Calculated properties

PET-OMat-S (machine-learned potential) gives IrPtSi₂ (Pmm2) a formation energy of -0.55 eV/atom.
PBEsol gives Co₄PtGe (P6̄m2) a formation energy of 0.01 eV/atom.